Simulation summary

## D023 TiAl3
PBEsol results
atomic volume: 15.5 A^3/atom

## PdPtSi (P4/mmm, no. 123), 2 + 2 superlattice
WC results
enthalpy of formation: -0.64 eV per atom

## BaSrO4 (P-1, no. 2), 2 + 2 superlattice
MACE-MPA-0 (machine-learned potential) results
enthalpy of formation: -2.04 eV per atom

## Cu4Ge2TeSSe4 (Cm, no. 8), 2 + 2 superlattice
r2SCAN results
crystal density: 5.551 g/cm3
⟨dNN⟩: 2.364 Å
lattice parameter a: 6.828 Å
lattice constant b: 11.76 Å
unit-cell parameter c: 13.04 Å
β (conventional cell): 90.01 °

## CsPbP (R3m, no. 160)
HSE06 results
enthalpy of formation: -0.29 eV per atom

## YCu3AsP (P-3m1), 2 + 2 superlattice
r2SCAN results
enthalpy of formation: -0.61 eV per atom

## ScInN2 (P-421m, no. 113), 2 + 2 superlattice
evGW@r²SCAN results
strong-absorption edge at α = 10 × 10⁴ cm⁻¹: 3.558 eV
589 nm reflectivity: 17.85 %
refractive index n (λ = 589 nm): 2.463
k (589 nm): 0.000
refractive index n (λ = 193 nm): 2.646
k (193 nm): 1.802

## V6GaIr (F4132, no. 210), 2 + 2 superlattice
PBEsol results
atomic volume: 13.1 A^3/atom

## TiMgGa (P63/mmc, no. 194)
HSE06 results
electronic DOS in a window of about ±0.4 eV centered on the Fermi energy: 0.386 states/eV per atom
modulus of rigidity (Hill average): 62.28 GPa
Hill Young's modulus EH: 152.9 GPa
c11: 165.4 GPa
c12: 78.33 GPa
c13: 36.91 GPa

## SrCaAg2P2 (P-3m1, no. 164)
TASK results
hole effective mass (harmonic mean over directions): 0.147 mₑ

## Zr4C3S (Cmmm, no. 65)
PBEsol results
atomic volume: 13.9 A^3/atom

## InGaSSe2, two-dimensional crystal
rev-vdW-DF2 results
remark: doubtful
E_vac − E_VBM: 4.95 eV

## ZrI2Cl (Ama2, no. 40)
vdW-DF results
remark: doubtful
electronic DOS in a window of about ±0.4 eV centered on the Fermi energy: 0.628 states/eV per atom

## FePtNiCu (I-4m2, no. 119)
LDA results
enthalpy of formation: -0.10 eV per atom

## PbAt2, sheet, two layers, turned 180°, At over At
HSE12 results
EA: 3.66 eV

## MnNiSeS (Pmm2), 1 + 1 superlattice
r²SCAN+rVV10 results
enthalpy of formation: -0.39 eV per atom

## Ag5Pd5Sn2 (Pmmm), 1 + 1 superlattice
LAK results
electronic DOS in a window of about ±0.4 eV centered on the Fermi energy: 0.323 states/eV per atom

## HfZrNb2 (Cmm2)
PET-OMat-S (machine-learned potential) results
atomic volume: 20.5 A^3/atom

## rocksalt MgTe
HSE06 results
strong-absorption edge at α = 10 × 10⁴ cm⁻¹: 3.200 eV
589 nm reflectivity: 24.97 %
refractive index n (λ = 589 nm): 2.998
k (589 nm): 0.000
refractive index n (λ = 193 nm): 1.925
k (193 nm): 2.834

## TiMoS2Te2 (P3m1, no. 156)
HSE06 results
remark: doubtful: it includes the strain energy of another functional's geometry
enthalpy of formation: -0.79 eV per atom

## LaYScGaC (Pmmm, no. 47), 3 + 3 superlattice
PBEsol results
electronic DOS in a window of about ±0.4 eV centered on the Fermi energy: 0.566 states/eV per atom

## BaSrC4 (Cm, no. 8), 1 + 1 superlattice
PET-OMat-S+D3(BJ) (machine-learned potential) results
atomic volume: 21.0 A^3/atom

## La2Y2GePTe2 (Cmmm), 1 + 1 superlattice
r2SCAN results
mean Y–neighbor distance (6 nearest neighbors): 3.091 Å

## NbWGa (I4mm, no. 107)
PET-OMat-S (machine-learned potential) results
enthalpy of formation: -0.04 eV per atom

## TiAlB4 (P6/mmm, no. 191), 1 + 1 superlattice
RPA@r²SCAN results
enthalpy of formation: -0.50 eV per atom

## Ag2AlGaO4 (P-3m1, no. 164), 1 + 1 superlattice
r2SCAN results
enthalpy of formation: -1.83 eV per atom

## LaGdTa2O8 (P2), 1 + 1 superlattice
PBEsol+SOC results
maximum atom-resolved spin moment: 6.744 μB
maximum absolute local orbital moment: 0.016 μB

## NaCaCl3 (R3c, no. 161)
r²SCAN+D3(BJ) results
remark: doubtful: it includes the strain energy of another functional's geometry
enthalpy of formation: -2.53 eV per atom

## MoCo3Pt4 (I4/mmm)
EAM (force field) results
modulus of rigidity (Hill average): 64.88 GPa
Hill Young's modulus EH: 178.2 GPa
c11: 286.1 GPa
c12: 207.5 GPa
c13: 213.5 GPa
c33: 270.8 GPa

## TaZrInGa (P4mm, no. 99)
rMS-RPBEl results
remark: doubtful: it includes the strain energy of another functional's geometry
enthalpy of formation: -0.23 eV per atom

## D019 Ti3Sn (P63/mmc)
SCAN results
electronic DOS in a window of about ±0.4 eV centered on the Fermi energy: 1.124 states/eV per atom

## Mn2CoNi (Cmmm)
RPA@PBEsol results
remark: doubtful: it includes the strain energy of another functional's geometry
enthalpy of formation: 0.10 eV per atom